Calculated properties

DD-PBE0 on HSE06 geometries predicts that the $\mathrm{V_{O}}$–$\mathrm{V_{O}}$ pair in α-Al$_{2}$O$_{3}$ in R$\bar{3}$c, no. 167 (charge +1, spin 1/2, about Ci symmetry, nucleus: Al with 5 O at 1.84 to 1.95 Å, with the most spin, mean of 2 alike) (remark: the isotropic part lacks core polarization) has an isotropic hyperfine parameter a for ²⁷Al of 138 MHz and a b(²⁷Al) = (A$_{∥}$ − A$_{iso}$)/2 of 11.4 MHz. DD-PBE0 on HSE06 geometries gives the point defect $\mathrm{C_{Al}}$ in wurtzite AlN in P6$_{3}$mc, no. 186 (charge 0, spin 1/2, about Cs symmetry, nucleus: Al with 4 N at 1.87 to 1.94 Å, 2.76 Å from the atom with the most spin, mean of 2 alike) (remark: the isotropic part lacks core polarization) an isotropic hyperfine parameter a for ²⁷Al of 16.5 MHz and a b(²⁷Al) = (A$_{∥}$ − A$_{iso}$)/2 of 1.56 MHz.